Simulation summary

Formula & Symmetry & Case & Functional & Result \\
\hline
WMo3O12 & #6 & +0.5% isotropic strain within the (001) plane & DFT-LDA & calculated smallest direct gap 2.283 eV \\
γ′-Fe4C & #221 & ε_[110] = +2.4%, uniaxial & SCAN & calculated band gap 0.00 eV \\